Formula & Symmetry & Method & Result \\
\hline
CaIrAl & #57 & r2SCAN & ħω_p (intraband, unscreened) 3.22 eV; lowest of the three principal unscreened plasma energies 1.88 eV; lowest plasmon energy 12.74 eV; percentage of solar radiation absorbed by an opaque slab 46 %; visible light transmission (VLT) through a 10 nm film 27 %; hyperbolic bandwidth 0.10 eV \\
K$_5$O$_2$Cl & #140 & r2SCAN & m$_e$* 0.51 m₀ \\
PdSb$_2$ & #58 & r2SCAN & real part of the dielectric constant at a wavelength of 633 nm 5.4; imaginary permittivity ε″ at 633 nm 33 \\
Y$_3$NS$_3$ & #62 & r2SCAN & effective hole mass along the crystallographic c axis 0.83 m₀; effective hole mass parallel to a 2.2 m₀; hole effective mass along the b axis 2.3 m₀ \\
Sr4YIn5 & P4/mmm & r2SCAN & 4d-projected local density of states at the Fermi level per eV per strontium atom 0.35; 4d-projected local density of states at the Fermi level per eV per yttrium atom 0.74; 5s-projected local density of states at the Fermi level per eV per indium atom 0.046; 5p-projected local density of states at the Fermi level per eV per indium atom 0.48 \\
RbCd$_2$InBr$_6$ & #15 & r²SCAN+rVV10 & indium electric field gradient (V$_{zz}$) -2.07 ×10²¹ V/m²; η$_Q$(In) 0.01; absolute value of the nuclear quadrupole coupling constant of indium 38.6 MHz; highest ν$_{NQR}$(In) 6.43 MHz \\
La$_2$Pd$_5$P$_2$ & #123 & r2SCAN & phosphorus electric field gradient (V$_{zz}$) 8.46 ×10²¹ V/m²; η$_Q$(P) 0.00 \\
HgAu$_2$Se$_2$ & #12 & r²SCAN+rVV10 & Hg 5d orbital occupancy per atom 9.9; mean energy of the filled mercury 5d states measured from the valence band edge -6.88 eV; Au 5d orbital occupancy per atom 9.6; mean energy of the filled gold 5d states measured from the valence band edge -3.12 eV; Se 4p orbital occupancy per atom 4.6; mean energy of the filled selenium 4p states measured from the valence band edge -3.07 eV \\
FeSeO4 & Pmn21 & r²SCAN+U & bulk modulus B 77 GPa \\
HfAu$_4$Al$_2$ & #166 & r2SCAN & hafnium electric field gradient (V$_{zz}$) -8.66 ×10²¹ V/m²; η$_Q$(Hf) 0.00; absolute value of the nuclear quadrupole coupling constant of hafnium 706 MHz; highest ν$_{NQR}$(Hf) 151 MHz; aluminum electric field gradient (V$_{zz}$) 1.04 ×10²¹ V/m²; η$_Q$(Al) 0.00 \\
Mg$_2$Pt$_9$Au & #123 & r2SCAN & average Bader charge of Mg 1.67 e; average Bader charge of Pt -0.38 e; average Bader charge of Au 0.06 e \\
Zr2Ga2Al & P4/mbm & r2SCAN & average Bader charge of Zr 1.33 e; average Bader charge of Ga -1.70 e; average Bader charge of Al 0.75 e \\